Benchmark for CsBrO3 (R3m)

### Formation energy
| source | value | notes |
|---|---|---|
| measured | -376 kJ/mol, or -0.779 eV/atom | formation enthalpy, hexagonal |
| measured | -374 kJ/mol, or -0.775 eV/atom | formation enthalpy, 298 K |
| measured | -374.5 kJ/mol, or -0.7763 eV/atom | formation enthalpy, single crystal, 298 K |
| PBE | -0.639 eV/atom | calculated |
| r²SCAN+D4 | -0.778 eV/atom | calculated |
| r²SCAN+rVV10 | -0.754 eV/atom | calculated |
| MACE-MPA-0+D3(BJ) (machine-learned potential) | -0.963 eV/atom | calculated |
| r²SCAN0 | -0.617 eV/atom | calculated |
| MACE-MPA-0 (machine-learned potential) | -0.855 eV/atom | calculated |
| the RPA on formation and cohesion (on PBEsol's orbitals) | -0.72 eV/atom | calculated |
| LAK | -0.833 eV/atom | calculated |
| PBEsol | -0.787 eV/atom | calculated |
| r²SCAN | -0.693 eV/atom | calculated |
| SevenNet-0 (machine-learned potential) | -0.726 eV/atom | calculated |
| PBE+D3 | -0.721 eV/atom | calculated |
| HSE06 | -0.587 eV/atom | calculated |

### Lattice constant c
| source | value | notes |
|---|---|---|
| measured | 8.23 Å | hexagonal |
| measured | 8.232 Å | - |
| r²SCAN | 8.203 Å | calculated |
| PBEsol | 8.241 Å | calculated |
| HSE06 | 8.53 Å | calculated |

### Lattice constant a
| source | value | notes |
|---|---|---|
| measured | 6.506 Å | hexagonal |
| PBEsol | 6.427 Å | calculated |
| r²SCAN | 6.507 Å | calculated |
| HSE06 | 6.576 Å | calculated |